Computed values

* TiTeSe₄ (C2/m): r2SCAN+rVV10 (remark: doubtful: it includes the strain energy of another functional's geometry) energy of formation -0.63 eV/atom
* LaFeNiSi2 (I-4m2): DFT-PBEsol energy of formation -0.73 eV/atom
* Pb₆CdS₇ (I4/mmm): DFT (r2SCAN) energy of formation -0.69 eV/atom
* Sn4SiGe5 (Imm2): hybrid DFT (HSE06) energy of formation 0.08 eV/atom
* Cd4SSe2Te (R3m): DFT-PBEsol energy of formation -0.52 eV/atom
* strontium zirconium trioxide (C2/m): r2SCAN+D3(BJ)-ATM energy of formation -3.52 eV/atom; vs experimental value: SrZrO3 (Pnma): formation enthalpy -1778.2 kJ/mol (298 K)
* HfCu₄Al (F4̄3m): MACE-MPA-0 (machine-learned potential) energy of formation -0.18 eV/atom
* Pb₅S₂Te₃ (C2/m): PBEsol+SOC (remark: doubtful: it includes the strain energy of another functional's geometry) energy of formation -0.36 eV/atom
* OsAlO4 (P21/c): DFT (LDA) energy of formation -2.27 eV/atom
* Sr₃Al₂SnGe (Imm2): SevenNet-l3i5 (machine-learned potential) energy of formation -0.50 eV/atom
* AcAg₂BSe₃S (P1): AM05 (remark: doubtful: it includes the strain energy of another functional's geometry) energy of formation -0.73 eV/atom
* MoRu5Al4 (P4/mmm): DFT (r2SCAN) energy of formation -0.59 eV/atom
* Ta8Co2SiGe (P422): PET-OMat-S (machine-learned potential) energy of formation -0.34 eV/atom
* TiNbPd₂ (P4/mmm): r2SCAN+SOC energy of formation -0.39 eV/atom
* Ag₂SnGeBr₆ (R3): PET-MAD-S 1.6+D3(BJ) (machine-learned potential) energy of formation -0.73 eV/atom
* HfMoGaC (P3̄m1): AM05 energy of formation -0.51 eV/atom